Simulation summary

VMnGaC (space group #164), neutral N interstitial defect (Nᵢ), 32-atom supercell, elemental reference states by PBEsol -> formation energy E_f 1.11 eV
Sr₂HfAlO₆ (space group #225), neutral vacancy on the Hf sublattice (V_Hf), 40-atom supercell, elemental reference states by BLYP (remark: doubtful: it includes the strain energy of another functional's geometry) -> formation energy E_f 16.37 eV
ordered Sn₀.₄₃₇₅Ge₀.₅₆₂₅ (space group #156), neutral vacancy on the Ge sublattice (V_Ge) (site 3 of 9), 48-atom simulation cell, Ge-rich chemical potentials by PET-OMat-S (machine-learned potential) -> formation energy E_f 1.49 eV
TaNbMo₄P₆ (space group #187), neutral Mo on the Nb site (Mo_Nb), 48-atom supercell, elemental reference states by PBEsol -> formation energy E_f 0.61 eV
Ba₂Pt₃CuGe₄ (space group #115), neutral Pt on the Ge site (Pt_Ge) (site 2 of 3), 30-atom supercell, elemental reference states by HSE06 (remark: doubtful: it includes the strain energy of another functional's geometry) -> formation energy E_f 0.86 eV
KHBr₂ (space group #194), neutral H self-interstitial (Hᵢ), 32-atom supercell, elemental reference states by r2SCAN+D3(BJ) (remark: doubtful: it includes the strain energy of another functional's geometry) -> formation energy E_f 1.15 eV
LaPdGa₅ (space group #123), neutral C interstitial defect (Cᵢ), 28-atom supercell, elemental reference states by HSE06 (remark: doubtful: it includes the strain energy of another functional's geometry) -> formation energy E_f 1.56 eV
CaRuIrSi₂ (space group #119), neutral Si on the Ru site (Si_Ru), 25-atom supercell, elemental reference states by PET-OMAD-S (machine-learned potential) -> formation energy E_f 1.49 eV
ordered ScP₀.₅As₀.₅ (space group #123), neutral H interstitial defect (Hᵢ), 32-atom supercell, elemental reference states by MACE-MPA-0 (machine-learned potential) -> formation energy E_f 0.65 eV
Mg₂RuFeO₆ (space group #146), neutral Ru on the Fe site (Ru_Fe), 40-atom supercell, elemental reference states by SCAN+rVV10 (remark: doubtful: it includes the strain energy of another functional's geometry) -> formation energy E_f 1.18 eV
MgLa₂Y (space group #119), neutral vacancy on the La sublattice (V_La) (site 1 of 2), 36-atom supercell, elemental reference states by HSE06 (remark: doubtful: it includes the strain energy of another functional's geometry) -> formation energy E_f 1.32 eV
Au5Cu3 (space group Cmmm), neutral Au vacancy (site 2 of 3), 32-atom cell, Au-rich by MS-PBEl (remark: doubtful: it includes the strain energy of another functional's geometry) -> formation energy E_f 1.11 eV
La₂Pd₃RuGe₄ (space group #115), neutral vacancy on the Ge sublattice (V_Ge) (site 1 of 3), 30-atom supercell, elemental reference states by SOGGA11 (remark: doubtful: it includes the strain energy of another functional's geometry) -> formation energy E_f 1.30 eV
Ba₃ScTa₂O₉ (space group #164), neutral Ba on the Ta site (Ba_Ta), 30-atom supercell, elemental reference states by HSE06 (remark: doubtful: it includes the strain energy of another functional's geometry) -> formation energy E_f 5.53 eV
Fe₂Pt₃Ni₃ (space group #47), neutral Pt on the Fe site (Pt_Fe), 32-atom supercell, elemental reference states by PBEsol -> formation energy E_f 0.41 eV
Ti2AgAl3 (space group P3m1), neutral Ti-on-Ag antisite, 24-atom cell, from the pure elements by HSE06 (remark: doubtful: it includes the strain energy of another functional's geometry) -> formation energy E_f 0.00 eV
ordered W₁.₅Mo₁.₅Al (space group #155), neutral Al on the Mo site (Al_Mo), 32-atom supercell, elemental reference states by PBEsol -> formation energy E_f 1.07 eV
ordered In₀.₃₇₅Al₀.₆₂₅N (space group #8), neutral vacancy on the In sublattice (V_In) (site 3 of 3), 48-atom supercell, elemental reference states by PET-OMat-S (machine-learned potential) -> formation energy E_f 5.74 eV
In4AsSb3 (space group Pm), neutral Sb vacancy (site 3 of 3), 32-atom cell, from the pure elements by vdW-DF-cx (remark: doubtful: it includes the strain energy of another functional's geometry) -> formation energy E_f 1.67 eV
ordered MoS₁.₅Se₀.₅ (space group #160), neutral vacancy on the Mo sublattice (V_Mo) (site 1 of 4), 36-atom supercell, elemental reference states by optB86b-vdW (remark: doubtful: it includes the strain energy of another functional's geometry) -> formation energy E_f 6.21 eV
Mo₅CuAl₂ (space group #115), neutral vacancy on the Al sublattice (V_Al), 32-atom supercell, elemental reference states by PBEsol -> formation energy E_f 3.34 eV
LiZrRhSn (space group F-43m), neutral Sn vacancy, 32-atom cell, from the pure elements by SevenNet-l3i5 (machine-learned potential) -> formation energy E_f 2.38 eV
V₁₅Rh (space group #221), neutral C interstitial defect (Cᵢ), 32-atom simulation cell, V-rich chemical potentials by SG4 (remark: doubtful: it includes the strain energy of another functional's geometry) -> formation energy E_f -0.83 eV
Ge₃Si₈C (space group #8), neutral vacancy on the Ge sublattice (V_Ge) (next to 2 Ge and 2 Si), 36-atom supercell, elemental reference states by TM (remark: doubtful: it includes the strain energy of another functional's geometry) -> formation energy E_f 1.65 eV